DFT results

## CoTiSi (010) (No. 11), 3.6 Å film
PET-OMat-S (machine-learned potential) results
γ$_{surf}$: 2.24 J/m2

## K$_{3}$SiF$_{7}$ (No. 127)
r²SCAN results
a: 7.610 Å
cell length c: 5.521 Å
experimental value: a = 7.74, c = 5.564 Å (K3SiF7 type)

## Ga$_{4}$P$_{2}$AsSb (No. 6), neutral Ga-on-As antisite (GaAs), 32-atom cell
HSE06 results
remark: doubtful
total spin moment per cell: 0.500 Bohr magnetons
maximum atom-resolved spin moment: 0.060 Bohr magnetons

## InAg$_{2}$Se$_{2}$S (No. 9)
PBEsol results
lowest zone-center optical phonon frequency (negative if imaginary): 33.72 1/cm

## B1 PuSb (001), 9.2 Å film
WC results
DOS within ~0.2 eV of E$_{F}$: 5.237 states/eV per atom
spin polarization near E$_{F}$: 96.92 %
maximum atom-resolved spin moment: 4.958 Bohr magnetons

## MoWCr$_{2}$C$_{4}$ (No. 25), substitutional Mn on the Cr site (MnCr) (site 2 of 2), 1 in 8
PBEsol results
ΔE$_{sub}$: 0.16 eV

## NbTaNa$_{2}$O$_{6}$ (No. 146)
MACE-MPA-0 (machine-learned potential) results
θ$_{D}$ from elastic constants: 460.8 K

## L12 AgPt$_{3}$ (311), 3.6 Å film
r²SCAN+SOC results
remark: doubtful
DOS within ~0.2 eV of E$_{F}$: 1.055 states/eV per atom

## Ag3Te (P63/mmc), (10-11) surface, 10.6 Å film
AM05 results
DOS within ~0.2 eV of E$_{F}$: 0.175 states/eV per atom

## Zn$_{2}$Hg$_{2}$CdTe$_{5}$ (No. 8), neutral Te monovacancy (VTe) (site 4 of 5), 30-atom cell
HSE06 results
calculated maximum gap around the Fermi energy: 0.763 eV
calculated E$_{LUMO}$ − E$_{HOMO}$: 0.763 eV

## La$_{2}$SrO$_{4}$ (No. 227), substitutional Ba on the La site (BaLa), 1 in 8
r²SCAN results
ΔE$_{sub}$: 4.64 eV

## Pd$_{4}$Mn (001) (No. 87), 7.8 Å film
HSE06 results
remark: not the ground state
workfunction: 4.70 eV

## Sn$_{2}$Pd$_{4}$Ca$_{3}$ (010) (No. 12), 9.0 Å film
PBEsol results
γ$_{surf}$: 1.11 J/m2

## AlCrTaC, slab model of the (10-10) surface, about 8 Å thick (on the ordered crystal's own axes), with Zr for the outermost Al
HISS results
calculated band gap E$_{g}$: 0.00 eV

## Ga7P5Sb2 (Cm)
r²SCAN results
a: 6.912 Å
b: 3.990 Å
cell length c: 23.01 Å

## Ga$_{2}$PSb (010) (No. 12), 5.5 Å film
LDA results
remark: doubtful: it includes the strain energy of another functional's geometry
γ$_{surf}$: 0.78 J/m2